crystal  symmetry  functional  average volume per atom [Å^3/atom]
ordered Rb₃Au₂Br₀.₅Cl₀.₅  I4/mmm  PBEsol  32